First-principles data

When Eu4 O12 Pa3 (P1, No. 1) is calculated with DFT-HSE06, the theoretical energy gap for one spin direction is 5.13 eV.